[r²SCAN ΔSCF] a-HfO₂ with Pt(111) top and bottom electrodes, Pt atom (bonded to 1 N at 1.96 Å, 7 Pt at 2.71 to 2.83 Å and 1 Hf at 3.50 Å; bonded to the added N; in the electrode's outer plane) at interstitial N (0.9 Å outside the electrode's outer plane) in a stack (remark: atoms' shifts narrowly missed their lab check; one small model of the interface; the stack has a lower, rebuilt form): Pt 4f binding energy shift with respect to the same atom without the defect = 0.74 eV
[HSE] In3AlAs4 (P-43m), Gd on Al's site, an ordered alloy: only thermodynamically stable charge state = 0.00 e
[HSE] monoclinic ZrO2 (P21/c), Tc on Zr's site, net spin 1 μB at charge +2 and 2 μB at charge +1 (remark: the host also self-traps holes; such energies were too low in their lab check): vertical emission energy for recombination of a valence band hole with the defect in charge state +1 = 0.26 eV, Franck-Condon photoionization energy for hole release from charge +2 = 2.23 eV
[r²SCAN] amorphous In-Ga oxide (In:Ga = 2:1), O atom (bonded to 3 In; 2.69 Å from the defect) at an O vacancy holding one H (charge +1; as H on metal; the missing O was bonded to 2 In and 2 Ga; nearest metals Ga at 2.0 Å, In at 2.0 Å, In at 2.2 Å, Ga at 2.5 Å and Ga at 3.7 Å) (remark: such values missed their lab check; a learned potential made the glass): ¹⁷O quadrupole coupling constant (C_Q) = 4.92 MHz, quadrupole asymmetry parameter η = 0.26
[ωB97M-V//ωB97X-D3(BJ)] gas-phase ligand exchange between Pt(CH₃)₂(CO)₂ and SiCl(CH₃)₃ to form Pt(CH₃)Cl(CO)₂ and Si(CH₃)₄ (remark: not checked against measurements): enthalpic barrier at 298 K from infinitely separated reactants along the singlet reaction path = 199.3 kJ mol⁻¹
[r²SCAN ΔSCF] 4H-SiC, oxygen–beryllium defect pair (Oᵢ–Be(Si)), 4H polytype, charge -2, on the Si site with 4 C at 1.89 to 1.90 Å, atom: C with 1 O at 1.43 Å and 3 Si at 1.82 to 1.86 Å, 1.4 Å from the defect (remark: such values missed their lab check): C 1s core-level shift relative to the same site in the perfect crystal = -0.34 eV, C 1s XPS chemical shift vs. the mean of all carbon sites in the defect-free crystal = -0.37 eV, initial-state term of ΔEB(C 1s) (defective minus perfect crystal, same site) = -0.47 eV, final-state relaxation contribution to the C 1s BE shift from the perfect-lattice value at the same site = 0.13 eV
[ωB97M-V//r²SCAN+rVV10] α-AlF3(11-20), reaction Al(HCOO)2* + F* → Al vacancy + AlF(HCOO)2(g) at a top Al atom (originally bonded to 5 F), 1.39 nm² cell (remark: not checked against measurements): energy to desorb the etch product = 5.89 eV
[optB86b-vdW on r²SCAN geometries] HfN (Fm3̄m, cubic), vanadium at the hafnium position (remark: not checked against measurements): dissolution energy of V with elemental bulk V and Hf as reference states = 1.65 eV